Calculated properties

Within PBEsol on r2SCAN+rVV10 geometries, a free-standing (100) film of 6 cation layers cut from polar orthorhombic (Pca21) ZrO2 (polar axis c, 1×2 cell, bare, doped with 2 Nd for Zr and 1 O vacancy per 51 Å² cell, dopants in the outermost cation layer) (remark: the same calculation in r2SCAN+rVV10 missed its lab check; the doped film is only metastable; the doped film is only metastable with the dopants in the middle) is found to have a segregation energy from the film's middle (negative if favorable) of -0.740 eV per Nd.

a free-standing (100) film of 6 cation layers cut from polar orthorhombic (Pca21) Hf0.5Zr0.5O2 (polar axis c, Hf and Zr in alternate planes, 1×2 cell, bare, doped with 2 Nd for Hf and 1 O vacancy per 51 Å² cell, dopants in the second cation layer at the face with the lower vacuum level before doping) was studied in one-shot HSE06 on r2SCAN+rVV10 orbitals and geometries (remark: the same calculation in r2SCAN+rVV10 missed its lab check; the doped film is only metastable; the doped film is only metastable with the dopants in the middle), where its segregation energy from the film's middle (negative if favorable) equals -0.063 eV per Nd.